Compound & Space group & Case & Method & Result \\
\hline
silicon carbide & P4$_{2}$/mnm & - & GAM & min. optical phonon freq. at Γ (imag. as negative) 159.2 cm^-1 \\
N4 Si1 Sn1 Zn2 & I-4 & +2% biaxial strain in the (001) plane & PBEsol & min. optical phonon freq. at Γ (imag. as negative) 157.2 cm^-1; direction-averaged optical dielectric constant 6.390; static refractive index n(0) averaged over directions 2.528 \\
Y6BiO12 & R-3 & -4.5% biaxial strain in the (11-20) plane, other dimensions held & MACE-MPA-0 (machine-learned potential) & min. optical phonon freq. at Γ (imag. as negative) 122.3 cm^-1 \\
LaYCuZn & F-43m & - & PBEsol+SOC & min. optical phonon freq. at Γ (imag. as negative) 75.93 cm^-1 \\
LaSc2Ga3 & P4/mmm & +0.8% biaxial strain in the (001) plane & HSE06 & min. optical phonon freq. at Γ (imag. as negative) 75.78 cm^-1 \\
Hf2 Mo2 V1 & R-3m & - & PET-MAD-S 1.6 (machine-learned potential) & min. optical phonon freq. at Γ (imag. as negative) 121.7 cm^-1 \\
Co1 Fe1 Si1 W1 & F-43m & on the lattice of NbFeCoSi & r2SCAN & min. optical phonon freq. at Γ (imag. as negative) 185.8 cm^-1 \\
SrP & Immm & on the lattice of SrAs & PET-OMat-S (machine-learned potential) & min. optical phonon freq. at Γ (imag. as negative) 99.55 cm^-1 \\